DFT results

β-Si3N4(0001) with surface densities of 6.0 nm⁻² for NH2 and 6.0 nm⁻² for NH, band of the symmetric N-H stretch of weakly hydrogen-bonded NH2 bonded to Si (2 modes per cell) at the reacting site before the step N-H* + SiMe3Cl → N-SiMe2Cl* + CH4, slab model with a cell area of 1.5 nm²; r2SCAN+rVV10 (remark: not checked against measurements); surface-normal component of the infrared intensity per cell 0.0 km/mol
clean TiN(100), C atom (bonded to 3 H and N; one of 10 alike) of intact adsorbed Ta(NMe2)5, areal coverage of 0.86 per square nanometer; RPBE ΔSCF on r2SCAN+rVV10 geometries (remark: not checked against measurements; the hole is probably overscreened in this small cell); C 1s binding energy shift relative to C bonded to 3 H and N in gas-phase Ta(NMe2)5, with the work function of the adsorbate-free surface added -1.87 eV
hexagonal 2H-WS2 (P63/mmc) with W sites 3.12% occupied by Ta (5.7×10²⁰ dopants/cm³), layered bulk, periodic dopants (q = 0), undoped r2SCAN+rVV10 cell, w/o SOC; r2SCAN on r2SCAN+rVV10 geometries (remark: the same calculation in HSE06 missed its lab check); Drude effective mass for an equal density of holes in the rigid bands of the undoped host 0.765 m0; unscreened plasma energy of the undoped host in the rigid-band approximation at the same hole concentration 1.02 eV
surface Ca vacancy on Ca/Si-terminated CaSi(001) (CrB structure), non-reconstructed surface; r2SCAN (remark: not checked against measurements; its lowest form is Si vacancy plus Si on Ca's site; may not be converged with the cell's size; this ideal face wouldn't be stable in equilibrium; uses lower magnetic states in which it wasn't relaxed); E_form^eff (T = 300 °C, vs. bulk crystal at exact stoichiometry) 1.27 eV
hydrogen-terminated silicon (111) with one hydrogen atom on each outermost silicon atom, surface Si atom (bonded to 2 Si, and to 2 O and Ru of the adsorbate; 0.1 Å above the adsorbate-free surface's top heavy atom; one of 2 alike) beside reacted RuO4 (split into Ru (on Si), 2 × OH (with H from the slab, on Si) and 2 × O (on Si)), areal coverage of 0.87 per square nanometer; r2SCAN+rVV10 (remark: other products may be lower); d(Si–Si) 2.27 Å; minimum Si–O bond distance to the adsorbed species 1.69 Å; longest Si–O bond length to the adsorbate 1.72 Å; surface–adsorbate Si–Ru bond length 2.39 Å
reaction MoO2Br2(g) + 4 BH3(g) → Mo(s) + 2 BH2Br(g) + 2 BH2OH(g) + H2(g); CCSD(T) with measured sublimation enthalpies; 298 K reaction enthalpy -4.85 eV
the gas-phase dissociation C2F → CF + C, parent molecule: fluoroethynyl radical; B2GP-PLYP-D3(BJ)//ωB97X-D3(BJ) (remark: not checked against measurements); bond dissociation energy (BDE) at 0 K 5.13 eV
monoclinic HfO2 (P21/c), interstitial Ti, in its lowest form at each charge; HSE06 (remark: not checked against measurements); ΔV_rel (q = +4, EF = EV) 13.4 Å³; ΔV_rel (q = +4, EF = EC) 13.7 Å³; rate of change of the formation energy with equibiaxial tensile strain in (001), charge +4, Fermi level at the top of the valence band -169 meV/%; ∂E_form/∂ε for [100] uniaxial loading with free lateral relaxation, tensile strain positive, charge +4, Fermi energy at the VBM 7 meV/%
clean strained Si(001)-(2×1), ε∥ = −3.0%, reaction Al (second layer) + Si (top layer) → Al (top layer) + Si (second layer) (direct exchange between the top two layers; the two bonded atoms swap places directly, with no adatom or vacancy to help), 2.22 nm² simulation cell; HSE06-D3(BJ)//r2SCAN+rVV10 (remark: not checked against measurements; its electronic state is in doubt; the reference surface relaxed to a lower form); ΔrE -0.46 eV; ΔEr (product at best site found) -0.61 eV
4H-SiC, H_i, total magnetization (μB): 1 for q = 0, 0 for q = -1, metastable minimum for q = -1; HSE06 (remark: one charge is never the lowest (negative U)); ΔQ (0/-1) 1.09 amu^½ Å; maximum ionic displacement between the 0 and -1 charge states 0.19 Å
gas-phase ion-pair formation e⁻ + MoCpH(CO)2 → MoH(CO)2⁺ + Cp⁻ + e⁻; ωB97M-V//ωB97X-D3(BJ) (remark: not checked against measurements; a ground state's spin is unsure); 0 K thermochemical threshold energy 9.85 eV
Ti-doped monoclinic Hf0.5Zr0.5O2 (P21/c) with 12.5% of cation sites substituted, +2% biaxial strain relative to the polar phase's (001) plane, lowest-energy orientation for this phase, one Hf14Zr14Ti4O64 SQS cell; r2SCAN+rVV10 (remark: not checked against measurements); short lattice constant of the pseudocubic cell 5.094 Å; intermediate edge length of the pseudocubic cell 5.096 Å; longest pseudocubic axis 5.340 Å
gaseous InBr3 in the saturated vapor over solid InBr3, layered C2/m structure, 2 f.u. per primitive cell; PBE0-D4//rev-vdW-DF2 (remark: the same calculation in rev-vdW-DF2 missed its lab check on differences between like compounds; melting and decomposition are ignored; the volume may be wrong, to judge by measurements); molar fraction at a saturation vapour pressure of 1 Torr 0.64
diamond-cubic Ge, Sn_Ge, uncharged defects, concentration 1×10^20 cm^-3; PBEsol (partly with r2SCAN force constants) + T-matrix and Boltzmann transport (remark: the same calculation in r2SCAN missed its lab check; the host's gap nearly or wholly closes in this functional); phonon thermal conductivity at room temperature with the defect's mass mismatch but unchanged force constants 44.6 W/m-K; lattice thermal conductivity at room temperature with defect scattering from force-constant changes only 46.6 W/m-K
substitutional chlorine impurity (Cl_O) in an amorphous oxide of In and Ga in the atomic ratio 1:5, at an O site with original Ga–O bond lengths of 1.83, 1.95 and 1.95 Å; r2SCAN (remark: a learned potential made the glass; not checked against measurements; one site in one model); energy change on filling the oxygen vacancy from ½Cl2 (charge 0 before and +1 after, Fermi level at the conduction band edge, negative if favourable) -2.63 eV; energy change on filling the oxygen vacancy from ½Cl2 (charge +2 before and +1 after, Fermi level at the conduction band edge, negative if favourable) -2.19 eV
step in which adsorbed NH3 and adsorbed O react to give adsorbed NH2 and adsorbed OH on Al/Co-terminated CoAl(110); r2SCAN+rVV10//rev-vdW-DF2 (remark: not checked against measurements; the slab's lower magnetic state isn't used); reaction energy for separately adsorbed reactants and products 0.15 eV
Ru(0001) with a 0.25 ML p(2×2) O overlayer in hcp hollow sites, reaction MoO2Cl2 → MoO2Cl* + Cl* (dissociative adsorption), 1.01 nm² simulation cell; rev-vdW-DF2//r2SCAN+rVV10 (remark: not checked against measurements); ΔE_rxn from the separated reactants to the product -2.00 eV; energy change from the separated reactants to the product, at the best site located -2.25 eV
Nd-doped wurtzite GaN with Nd on 25% of cation sites, 0 GPa, Ga36Nd12N48 quasirandom supercell, single configuration; r2SCAN+rVV10; volume per cation 26.28 Å³; c/a lattice parameter ratio 1.596; ū (cell-averaged internal parameter) 0.3830
perovskite-type CaHfO3, epitaxial (001) film, +1% in-plane biaxial strain, P21/m symmetry, axes apc ≤ bpc; LDA (remark: the same calculation in PBEsol on the r2SCAN+rVV10 structure missed its lab check); ion-clamped dielectric constant in the a direction 4.49; electronic dielectric constant ε∞ along b 4.43; electronic (ion-clamped) permittivity along c 4.48
perovskite BaTiO3 with 2 La for Ba and 1 Ba vacancy in 8 formula units, lowest arrangement found, stress-free, space group Cm, pseudocubic axes a ≤ b ≤ c, single domain at 0 K and fixed strain; LDA (remark: the same calculation in r2SCAN+rVV10 missed its lab check; a very soft mode makes the permittivity uncertain along one axis; functionals disagree over twofold along one direction; functionals disagree on how polar it is; the cell is polar, so this may be a frozen ferroelectric's response); average static permittivity ⟨εs⟩ 1000; static k-value in the a direction 510; static permittivity εb 1240; static εr along c 1240
amorphous InGaZnO4 with a low mass density of 5.53 g cm⁻³, Ga atom (neighbours O at 1.83, 1.91 and 1.95 Å; H at 1.54 Å; nearest metal Ga at 2.68 Å; 1.54 Å from the defect) at interstitial H (charge -1; as H on metal; nearest metals Ga at 1.5 Å, Ga at 2.5 Å, Ga at 2.6 Å, Zn at 3.2 Å and Ga at 3.4 Å); LAK on r2SCAN geometries (remark: such values missed their lab check; a learned potential made the glass; usually not the lowest form at this charge; includes a lasting rearrangement of the glass); nuclear quadrupole coupling constant C_Q of ⁷¹Ga 34.0 MHz; electric field gradient asymmetry parameter 0.68
non-crystalline Al2O3 with 7.2 surface OH groups per square nanometer, reaction O-[C4H12NSi]* + MoOF4 → O-MoOF3* + [C4H12NSi]F at a full inhibitor layer of bis(dimethylamino)dimethylsilane (bound by SiMe2(NMe2)2 + H* → SiC4H12N* + C2H7N; 1.8 per nm²), 1.11 nm² surface unit cell, gas-phase pressure of 10 Pa; transition-state theory on r2SCAN+rVV10 (remark: not checked against measurements; from a constrained structure, not a true saddle; one patch of a glass that a learned potential made; other bonds change too; the slab has a lower form; with estimated vibrations); log10(ν / s⁻¹) of the reaction out of the adsorbed state at 400 °C 13.2; log10 of the surface reaction rate constant relative to the adsorbed state, k in s⁻¹, T = 400 °C -0.1
Si_3≡Si• defect near the interface of the ZrO2/SiO2/Si(001) stack, distance from interface 1 0.6 Å, within Si, upper (001) face adjoining SiO2; r2SCAN (remark: one site in one model; the same calculation in HSE06 failed its lab check); U_eff = E(q+1) + E(q−1) − 2E(q) at q = 0 0.71 eV
the Σ61 (954)[-111] symmetric tilt grain boundary in bcc W; PBEsol + spin-orbit coupling + Landauer transport (remark: the same calculation in r2SCAN missed its lab check); specific resistance 1.29 fΩ m²; 1 − T̄ (T̄ = mean electron transmission probability) 50.2 %; Landauer conductance per unit area 0.3891 ×10¹⁵ S/m²